We ran DFT-r2SCAN on interstitial Cl in Al3Ta [I4/mmm] (D022 structure) (remark: not checked against measurements; may not be converged with the cell's size) and found that its defect formation energy relative to the lowest-energy Cl site at the Al-rich limit where a native defect becomes spontaneous is 4.98 eV, its defect formation energy relative to the lowest-energy Cl site at the Ta-rich limit where a native defect becomes spontaneous is 2.83 eV and its ΔE_f relative to the most stable Cl site (midpoint chemical potentials) is 3.74 eV. When a pair made of a substitutional Sn dopant and a substitutional Pt dopant in Si (net spin moment: 0 μB for charge +2, 1 μB for charge +1) is calculated with DFT-r2SCAN (remark: one charge would lose its carrier to a band; such values missed their lab check), the E(q = +2, R_eq of q = +1) − E(q = +2, R_eq of q = +2) is 0.09 eV, the S (q = +2, from the q = +1 geometry) is 7.0, the effective phonon energy ħΩ in charge state +2, along the +2/+1 configuration coordinate is 13 meV, the E(q = +1, R_eq of q = +2) − E(q = +1, R_eq of q = +1) is 0.08 eV, the S (q = +1, from the q = +2 geometry) is 5.8 and the effective phonon energy ħΩ in charge state +1, along the +2/+1 configuration coordinate is 14 meV. We ran DFT-r2SCAN on an In atom (bonded to 5 O; 3.20 Å from the defect) at an O vacancy holding one H (charge -1; as H on metal; the missing O was bonded to 1 In, 1 Ga and 1 Zn; nearest metals In at 1.6 Å, Ga at 1.7 Å, Zn at 2.5 Å, Zn at 2.7 Å and Ga at 3.7 Å) in a-InGaZnO4 (remark: not checked against measurements; a learned potential made the glass; metals trap two of the electrons, and in HSE06 such forms are almost never as stable as charge +1; without the cell's charged background, about 0.2 eV higher per unit of positive charge; with the core hole its sign may differ) and found that its ΔE_B(In 1s, initial state) with respect to the pristine-film In average is -0.08 eV and its initial-state chemical shift of the In 1s XPS binding energy from the same atom's defect-free value is -0.48 eV. We ran B3LYP-D4/C-PCM with no outer waters on Fe(OH)4²⁻ (aq) (tetrahedral, quintet) and found that its Fe–OH distance is 2.023 Å.